Compound & Space group & Method & V/N [Å3/atom] \\
\hline
Ca2SnGeN4 & I-4 & PBEsol & 14 \\